Simulation summary

Ca2CrSbO6 (P21/c) by HSE12s -> calculated bandgap energy 4.48 eV
SrPtGa3 (Cmcm) by HSE06 -> calculated bandgap energy 0.00 eV
Sn5GeSe6 (C2/m), (010) surface, 12.5 Å film by HSE12s -> calculated bandgap energy 1.07 eV
(010)-oriented orthorhombic TiWB2 surface (Pmc21), film 13.4 angstroms in thickness by HISS -> calculated bandgap energy 0.00 eV
monoclinic InGa2P3 (C2/m) by MS-B86bl -> calculated bandgap energy 0.93 eV
BaSr, (10-10) thin film, thickness ~11 Å, Cs replacing the outermost Ba atoms by r2SCAN -> calculated bandgap energy 0.00 eV
orthorhombic YScAg4 (Cmmm) by HISS -> calculated bandgap energy 0.00 eV
In2TeSe (Cm), sheet, 1 layer by rVV10 -> calculated bandgap energy 1.30 eV